At the r2SCAN meta-GGA level, Sr19Cu19O41 [Cmmm] shows an energy of formation of -1.88 eV/atom.
According to r2SCAN meta-GGA, MgCu3Si2 [Immm] has an energy of formation of -0.06 eV/atom.
According to r²SCAN+U, Cs2LiUCl6 [Fm-3m] has an energy of formation of -2.27 eV/atom.
According to r2SCAN meta-GGA, AgAuP4 [Cmmm] has an energy of formation of -0.04 eV/atom.
At the r2SCAN meta-GGA level, La2Cu4AlGe3 [P-4m2] shows an energy of formation of -0.57 eV/atom.
According to r2SCAN meta-GGA, Pd8AuSb2 [Cm] has an energy of formation of -0.29 eV/atom.
According to r²SCAN+rVV10, La4NiCl5 [Immm] has an energy of formation of -2.00 eV/atom.
According to r2SCAN meta-GGA, Mn2RhPd9 [P4/mmm] has an energy of formation of -0.22 eV/atom.